| Formula | Symmetry | Method | Result |
|---|---|---|---|
| Ca8CdMgSe10 | No. 156 | HSE06@PBE | calculated minimum direct band gap 1.987 eV |
| platinum monogermanide | No. 119 | DFT (PBEsol) | DOS within ~0.2 eV of EF 0.502 states/eV per atom |